DFT results

Al at the Σ5 (210)[001] symmetric tilt boundary in body-centred cubic W, substitutional solute on the W site, 1.11 atoms nm⁻²
functional: r2SCAN + Landauer transport
remark: this method missed its lab check on pure metals' clean boundaries; may not be converged
added area-specific resistance vs. the undoped boundary: 0.14 fΩ m²
RA: 1.55 fΩ m²
average reflection probability R: 56.9 %
area-normalised Landauer conductance, G/A: 0.3669 ×10¹⁵ S/m²

the aqueous cleavage of the Si-Ge bond of SiH2(GeH3)-GeH3 (a cluster model of SiGe) by F⁻, 1 further explicit water, etchant at 1 mol/L, associative path
functional: ωB97M-V/C-PCM//B3LYP-D4
remark: this method missed its lab check; with so few waters the separated reactants lie too high, so the etchant seems too reactive
Gibbs free energy of the reactant complex relative to the separated reactants at 25 °C: 31.8 kJ mol⁻¹
G(TS1) − G(separated reactants) for Si–F formation at 25 °C: 27.1 kJ mol⁻¹
free energy of intermediate 1 (adduct) at 25 °C with respect to the separated reactants: -1.5 kJ mol⁻¹
relative free energy of the bond-cleaved second intermediate bearing a new group on its center (25 °C, sum of isolated reactants set to zero): 21.9 kJ mol⁻¹
Gibbs free energy of intermediate 3 (bond cleaved, new group on the central atom) relative to the separated reactants at 25 °C: 16.8 kJ mol⁻¹
G_rel of the 4th TS (H transfer, 25 °C, zero at separated reactants): 28.2 kJ mol⁻¹